Computed values

- 2×1-reconstructed Ge(100) with both atoms of each dimer terminated by one H apiece, GeH4 adsorbed, slab cell with a surface area of 1.28 nm²: rev-vdW-DF2//r2SCAN+rVV10 (remark: not checked against measurements) energy of molecular adsorption, with negative values meaning bound -0.19 eV
- non-crystalline Ga-Zn oxide of metal composition Ga:Zn = 1:2, Zn atom (neighbours O at 1.96, 1.98, 1.99 and 2.20 Å; nearest metal Zn at 2.87 Å; 1.9 Å from the defect) at an O vacancy (charge +1; the missing O was bonded to 1 Ga and 2 Zn; nearest metals Ga at 1.7 Å, Zn at 1.9 Å, Zn at 2.3 Å, Ga at 3.0 Å and Ga at 3.5 Å): DFT (r2SCAN) (remark: a learned potential made the glass; this form is never the stable one in HSE06) s contribution to the local spin moment in the PAW sphere 0.020 electrons, on-site p spin magnetisation within the PAW radius 0.026 electrons, local d spin magnetization in the PAW sphere 0.012 electrons
- the reaction CH2CNC* → CH2C* + CN* on Ni(111): harmonic transition-state theory on r2SCAN+rVV10//rev-vdW-DF2 (remark: the same calculation in rev-vdW-DF2 missed its lab check on barriers) log10 of the forward rate constant in s⁻¹ at 200 °C 9.4, log10 of the forward rate constant in s⁻¹ at 300 °C 10.2, log10 of the forward rate constant in s⁻¹ at 400 °C 10.7, log10 of the backward rate constant in site⁻¹ s⁻¹ at 300 °C and unit coverages 2.6
- gaseous SiMe2Br2, name: dibromodimethylsilane: ωB97M-V//ωB97X-D3(BJ) change in cation energy upon geometry optimization from the neutral structure -0.69 eV
- CH$_{3}$CH(CH$_{3}$)NC(CH$_{3}$)NC(CH$_{2}$)CH$_{3}$* → CH$_{3}$CH(CH$_{2}$)NC(CH$_{3}$)NC(CH$_{2}$)CH$_{3}$* + H* on Cu(111): harmonic transition-state theory on r2SCAN+rVV10//rev-vdW-DF2 (remark: the same calculation in rev-vdW-DF2 missed its lab check on barriers) log10 of the forward rate constant in s⁻¹ at 200 °C 0.9, log10 of the forward rate constant in s⁻¹ at 300 °C 2.9, log10 of the forward rate constant in s⁻¹ at 400 °C 4.3, log10 of the backward rate constant in site⁻¹ s⁻¹ at 300 °C and unit coverages 6.8
- amorphous SiO$_{2}$ with a surface OH density of 4.1 nm⁻², Cl atom (bonded to In; accepting an H bond from O) of intact adsorbed InCl3, coverage 0.69 × 10¹⁴ cm⁻²: r2SCAN ΔSCF on r2SCAN+rVV10 geometries (remark: not checked against measurements; one small patch, and a learned potential made the glass; the surface is metastable, as it has a lower form) Cl 2p3/2 XPS chemical shift referenced to the Cl atom bonded to In in the free InCl$_{3}$ molecule -0.95 eV, initial-state contribution to the chlorine 2p3/2 chemical shift from chlorine bonded to indium in InCl$_{3}$ vapour -0.32 eV, screening term in ΔE$_{B}$(Cl 2p3/2) relative to In-bound Cl in InCl$_{3}$(g) -0.63 eV
- amorphous RuO$_{2}$ film on Ru(0001) bearing 3.8 OH/nm² (model of the native oxide on Ru), bis(ethylcyclopentadienyl)ruthenium adsorbed on a full inhibitor layer of (dimethylamino)trimethylsilane (bound by SiMe3(NMe2) + H* → SiC3H9* + C2H7N; 2.5 per nm²), slab cell with a surface area of 1.57 nm²: transition-state theory on r2SCAN+rVV10 (remark: not checked against measurements; one patch of a glass that a learned potential made; with estimated vibrations) Arrhenius E$_{a}$ for molecular desorption at 250 °C 0.60 eV, log10 of the attempt frequency for molecular desorption in s⁻¹ at 250 °C 18.2, log10 of the rate coefficient for molecular desorption in s⁻¹ at 150 °C 11.1, log10 of the rate coefficient for molecular desorption in s⁻¹ at 250 °C 12.5
- rutile stannic oxide, oxygen monovacancy (V_O), charge state +2, free-carrier scattering neglected, defect concentration 1 × 10²⁰ cm⁻³, directionally averaged: HSE06 (partly with r2SCAN force constants) + T-matrix and Boltzmann transport (remark: the same calculation in r2SCAN missed its lab check on dopants that give free carriers; the defect's scattering is probably a little low; a lower structure may have been missed; this charge state may not be the stable one) lattice contribution to thermal conductivity at 300 K including boundary scattering with L$_{b}$ = 20 nm 10.3 W/m·K, lattice contribution to thermal conductivity at 300 K including boundary scattering with L$_{b}$ = 100 nm 17.8 W/m·K, lattice contribution to thermal conductivity at 300 K including boundary scattering with L$_{b}$ = 1000 nm 26.8 W/m·K
- amorphous In-Ga-Zn-O (In:Ga:Zn = 2:1:1), O atom (of a hydroxyl; neighbours In at 2.10 Å (which has 5 O), In at 2.17 Å (5 O), In at 2.27 Å (6 O); H at 0.997 Å; 1.0 Å from the defect) at interstitial H (charge +1; as a hydroxyl; nearest metals In at 2.4 Å, In at 2.5 Å, Ga at 2.6 Å, In at 2.8 Å and In at 3.0 Å): LAK on r2SCAN geometries (remark: such values missed their lab check; a learned potential made the glass) C_Q (e²qQ/h) of ¹⁷O -5.30 MHz, EFG asymmetry parameter η 0.68
- the gas-phase reaction HF + SiH(OSiH3)3 → H2 + SiF(OSiH3)3, second reactant: a molecular model of a hydride; surface modeled: silica: r2SCAN-D4//ωB97X-D3(BJ) (remark: not checked against measurements) singlet TS enthalpy relative to isolated reactants (T = 298 K) 90.2 kJ/mol
- dissociative ionization of gaseous Sn(SH)$_{4}$ by electron impact to give Sn(SH)$_{3}$ + SH⁺ + 2 e⁻: CCSD(T)//ωB97X-D3(BJ) (remark: not checked against measurements) 0 K thermochemical limit for the reaction 13.25 eV
- monoclinic hafnia, Li substituting for Hf, spin magnetic moments of 3 and 2 μB in charge states +2 and +1, respectively: hybrid DFT (HSE06) (remark: the same atoms are lower as another defect; the spin is unsure; the host itself traps this carrier about as well) transition level ε(+2/+1) measured from the VBM 0.25 eV, transition level ε(+2/+1) measured down from the CBM 5.47 eV
- Ru(0001), with a full layer of H in fcc hollows, N atom (in C8H25MoN4; bonded to 2 C and Mo; N-C 1.45 Å, N-Mo 1.97 Å; one of 2 alike) of reacted Mo(NMe2)4 (turned into C8H25MoN4 (with H from the slab, on Ru)), coverage 0.99 per nm²: RPBE ΔSCF on r2SCAN+rVV10 geometries (remark: not checked against measurements; other products may be lower) core-level N 1s binding-energy shift (relative to N bonded to 2 C and Mo in gaseous Mo(NMe2)4, after adding the adsorbate-free surface's work function) 0.07 eV
- interstitial Cl in amorphous In-Zn oxide (In:Zn = 2:1), at a site where it rests at charge -1 as a chloride ion, with Cl bonded to Zn at 2.21 Å, In at 2.80 Å, Fermi level at the conduction band minimum, against ½Cl2: DD-PBE0 (remark: a learned potential made the glass; not checked against measurements; one site in one model; includes a lasting rearrangement of the glass) formation energy of the defect in the -1 charge state -0.64 eV
- β-silicon nitride (space group P6$_{3}$/m), C substituting for Si, charge -3, spin 1/2, about C1 symmetry, nucleus: C with 2 N at 1.45 Å and 1 Si at 1.94 Å, part of the defect and with the most spin: PBEsol on HSE06 geometries (remark: this charge is never the stable one) ¹³C Fermi contact term a 159 MHz, ¹³C anisotropic hyperfine parameter b (A∥ = a + 2b) 66.6 MHz, integrated spin magnetization in the atom's Voronoi volume 0.615 electrons
- CH$_{2}$C(O)CHC(CH$_{2}$)O on N-precovered Rh(111) (4.0 N/nm²), lateral cell area: 1.01 nm²: rev-vdW-DF2 net adsorbate charge (Bader partitioning of the electron density) -0.69 e, Δφ on adsorption -0.42 eV, highest unscaled harmonic adsorbate frequency ω$_{max}$ 3117 cm⁻¹